Simulation summary

* PbCoSO (Cmcm): RPBE (remark: doubtful: it includes the strain energy of another functional's geometry) E_form -0.42 eV per atom
* Hf₃Co₄Ni₂Si₆ (F222): DFT (PBEsol) E_form -0.81 eV per atom
* Sn₂CGe (Pmn2₁): PET-MAD-S 1.6 (machine-learned potential) E_form 0.53 eV per atom
* Co₃Ag₃Sn₂ (R3m): DFT (PBE) E_form 0.26 eV per atom
* K₂TaSbO₆ (Fm3̄m): DFT (PBE) E_form -2.11 eV per atom
* HfTaTi2Si4 (Pmmm): RPBE (remark: doubtful: it includes the strain energy of another functional's geometry) E_form -0.40 eV per atom
* ZnLiAl (P4mm): revTPSS (remark: doubtful: it includes the strain energy of another functional's geometry) E_form 0.03 eV per atom
* Mo₃ReS₅Se₃ (Pm): optB86b-vdW (remark: doubtful: it includes the strain energy of another functional's geometry) E_form -0.76 eV per atom
* ScInGa₂O₆ (R3), R3-ordered, unlike-pair fraction 46%: MACE-MPA-0 (machine-learned potential) E_form -2.29 eV per atom
* Zn₂GeTe₃ (P3m1): rSCAN (remark: doubtful: it includes the strain energy of another functional's geometry) E_form -0.27 eV per atom
* Pb₃Ge₃WO₁₂ (R3): DFT-LDA (remark: doubtful: it includes the strain energy of another functional's geometry) E_form -1.85 eV per atom
* ordered ZnSe₀.₅Te₀.₅ (P3m1): PBE+D3 E_form -0.40 eV per atom